We ran transition-state theory on RPBE//r²SCAN+rVV10 on the etch step I(g) → I (on its neighbour Ge), with the surface's Ge-Ge (the named bond) parted, which frees GeI3 (the first reaction of I• near the Ge-Ge back bond of (*Ge)GeI3) on Ge(111) terminated with one H per outermost Ge atom (simulation cell with a 1.25 nm² cross-section parallel to the surface) (remark: r2SCAN+rVV10 missed its lab check on barriers; a barrierless path may exist; a lower path may exist; another bond may react more easily; semilocal DFT tends to lower or remove radicals' barriers) and found that its log10 of the rate constant of crossing the barrier in s⁻¹ (from the adsorbed state, 25 °C) is 1.7 and its log10 of the rate constant of crossing the barrier in s⁻¹ (from the adsorbed state, 250 °C) is 6.4.
We ran r²SCAN+rVV10 on the reaction Te-O + NH3 → Te-NH2 + H-O of one molecule with one Te-O bond in amorphous TeO2 (at one 2.03 Å bond picked as typical, with the attacked Te bonded to 4 O, and the leaving O to 2 Te at an angle of 123° to the bond) (remark: this method missed its lab check on reaction energies; a learned potential made the glass; other bonds change too; the attacked bond doesn't fully break; the search may have missed a lower form) and found that its reaction energy (from the free gas and the empty glass, negative if favourable) is 1.67 eV.
When the band of the rock of CH3 bonded to Si (mixed with the Si-C stretch of CH3 bonded to Si; antisymmetric Si-C stretch of CH3 bonded to Si; the 4th highest in wavenumber of 4 such; 2 modes per cell) at the reacting site after the step SiMe3Cl → SiMe3* + Cl* on bare α-Al2O3(0001) (1.4 nm² cell) is calculated with r²SCAN+rVV10 (remark: not checked against measurements; other bonds also changed, which the equation doesn't show; the product may have lower forms), the infrared intensity (per cell, field normal to the surface) is 1.1 km/mol.
We ran r2SCAN on a substitutional osmium impurity at the scandium site in ScAl in Pm$\bar{3}$m, #221 (Δμ$_{i}$ ≤ 0 and vacancy E$_{f}$ ≥ 0 as the only bounds on the rich limits, no limits from other compounds) (remark: not checked against measurements) and found that its solution energy (Sc-rich, Os from bulk Os) is 1.08 eV and its solution energy (Al-rich, Os from bulk Os) is 0.09 eV.
When the etch step (*Si)(*SiH)2Si• + HBr(g) → (*Si)(*SiH)2SiBr + H(g) (the dangling bond taking Br from HBr) on Si(110) with a single hydrogen atom chemisorbed on each first-layer silicon atom (computational cell spanning 1.25 nm² in the surface plane) is calculated with HSE06-D3(BJ)//r²SCAN+rVV10 with a ωB97M-V cluster correction (remark: not checked against measurements), the adsorption energy before reaction (negative if bound) is -0.15 eV, the reaction energy (from the separated reactants to the separated products) is 0.16 eV, the reaction energy (from the separated reactants to the adsorbed products, before desorption) is 0.16 eV and the desorption energy of the gaseous product is 0.00 eV.
When the band of the bend of OH bonded to Si (one mode per cell) at the reacting site after the step O-H* + Hf(OEt)4 → O-Hf(OEt)3* + EtOH on SiO$_{2}$(101) (α-cristobalite, 4.9 single silanols/nm²) (cell covering 1.6 square nanometres) is calculated with rev-vdW-DF2 (remark: not checked against measurements; the product may have lower forms), the infrared intensity (per cell, field normal to the surface) is 1.4 km/mol.
When a germanium dangling bond with two Si back-bonds and one Ge back-bond near the SiO$_{2}$/Si$_{0.5}$Ge$_{0.5}$(001) interface, Si$_{0.5}$Ge$_{0.5}$ relaxed (0.5 Å into the Si0.5Ge0.5 from interface 2, total charge 0, reaction: Ge-H + H2O → Ge-OH + H2) is calculated with RPBE (remark: one path at one site in one model; not checked against measurements), the energy of the initial state relative to the neutral passivated site alone and H2O in the gas is 0.30 eV and the energy of the transition state relative to the neutral passivated site alone and H2O in the gas is 2.39 eV.
When a substitutional vanadium impurity at the silicon site adjacent to a substitutional magnesium impurity at the silicon site in 4H-SiC (4H polytype, charge +1, spin 1, on the hexagonal site of Si and the quasi-cubic site of Si, about Cs symmetry, nucleus: C with 3 Si at 1.85 to 1.86 Å and 1 Mg at 2.16 Å, 3.41 Å from the atom with the most spin) is calculated with HSE06, the isotropic ¹³C hyperfine coupling a is 20.2 MHz, the axial ¹³C hyperfine coupling b (A∥ = a + 2b) is 16.7 MHz, the net spin on the atom (in its Voronoi cell) is 0.354 electrons, the net s spin on the atom (in its PAW sphere) is 0.012 electrons and the net p spin on the atom (in its PAW sphere) is 0.193 electrons.